crystal  space group  case  theory  remark  result
CuInGa₄Se₈  P4̄2m  chlorine-on-selenium substitution (next to 1 Cu and 2 Ga), 1 in 16  r²SCAN  -  lattice parameter along the a axis 5.546 Å; unit cell dimension c 11.43 Å; avg. dopant–NN distance (3 neighbors) 2.604 Å; volume change per atom 1.739 %
VRh₃Ga₂  P4/mmm  -  PBEsol  without LO-TO splitting  highest Γ-point phonon frequency 298 cm^-1
Ru2PtNiAl4  P4/mmm  (110) surface, 10.6 Å film  rev-vdW-DF2  doubtful: it includes the strain energy of another functional's geometry  surface energy σ 2.09 J m-2
β-MoB₂  -  zirconium-on-molybdenum substitution, 1 in 8  PBEsol  -  N(E) within ~0.4 eV of EF 0.271 states/eV per atom
Mg₁₂RhIn₃  P4/mmm  -  HSE12s  -  N(E) within ~0.4 eV of EF 0.376 states/eV per atom
MoSSe  P3m1  -  r2SCAN+D3(BJ)  -  lattice parameter along the a axis 3.236 Å; unit cell dimension c 18.95 Å
MgAu8Al2  C2/m  -  LDA  -  N(E) within ~0.4 eV of EF 0.245 states/eV per atom
β-TaNO (1 0 0)  -  9.8 Å film  PBEsol  -  EA 5.24 eV